DFT results

cubic BAs (space group F-43m, #216), Li_i center, [defect] = 1×10²⁰ cm⁻³, q = +1, ignoring scattering from mobile carriers / PBEsol (partly with r2SCAN force constants) + T-matrix and Boltzmann transport (remark: the same calculation in r2SCAN missed its lab check on dopants that give free carriers) / lattice thermal conductivity at 300 K (with only the defect's force-constant change, as if it had no mass): 312 W/(m K)
4H-SiC (space group P63mc), Cu on Si's site, 4H polytype, hexagonal (h) Si site, neutral, 3 unpaired electrons, 1e20 defects/cm³, averaged over directions / PBEsol (partly with r2SCAN force constants) + T-matrix and Boltzmann transport (remark: the same calculation in r2SCAN missed its lab check; leaves out scattering by the defect's spin or reorientation; from a small supercell, whose images affect the defect strongly) / lattice thermal conductivity at 300 K (with only the defect's mass change): 247 W/(m K) / lattice thermal conductivity at 300 K (with only the defect's force-constant change): 269 W/(m K)
wurtzite AlN, C_N center, neutral charge state, 1 unpaired electron, defect concentration 1 × 10²⁰ cm⁻³ / HSE06 (partly with r2SCAN force constants) + T-matrix and Boltzmann transport (remark: the same calculation in r2SCAN missed its lab check; leaves out scattering by the defect's spin or reorientation; from a small supercell, whose images affect the defect strongly) / lattice thermal conductivity at 300 K (perpendicular to c): 154 W/(m K) / lattice thermal conductivity at 300 K (along c): 148 W/(m K)
monoclinic HfO2 (space group P21/c, #14), In_Hf center, -1 charge state, excluding phonon scattering by free carriers, isotropic average / r2SCAN + T-matrix and Boltzmann transport (remark: this method missed its lab check on dopants that give free carriers; the defect's scattering is probably a little low; the host's anharmonic force constants fit less well than usual) / lattice thermal conductivity at 300 K (1e17 defects/cm³): 13.0 W/(m K) / lattice thermal conductivity at 300 K (1e18 defects/cm³): 13.0 W/(m K) / lattice thermal conductivity at 300 K (1e19 defects/cm³): 13.0 W/(m K) / lattice thermal conductivity at 300 K (1e20 defects/cm³): 12.4 W/(m K) / lattice thermal conductivity at 300 K (1e21 defects/cm³): 9.31 W/(m K)